DFT results

According to r²SCAN on HSE06 geometries, the (Ti_Al–Zr_Al) defect complex in wurtzite aluminium nitride (P63mc) (charge -1, spin 1/2, about Cs symmetry, nucleus: N with 3 Al at 1.87 to 1.89 Å, 1 Ti at 2.09 Å and 1 Zr at 2.59 Å, 2.59 Å from the atom with the most spin) (remark: the ground state is unsure; the sign means little, as η is near 1) has a quadrupole coupling eQVzz/h of ¹⁴N of 0.76 MHz.